| Compound | Space group | System | Theory | Result |
|---|---|---|---|---|
| BiSbS3 | - | Pb incorporated on the Bi sublattice (PbBi) in a sheet, substituted fraction x = 1/4 | vdW-DF-cx | E_vac − EF 6.04 eV |
| delta-TiH2 | Fm-3m | (110) surface, 7.8 Å film | DFT-PBE | specific surface energy 1.61 J m⁻² |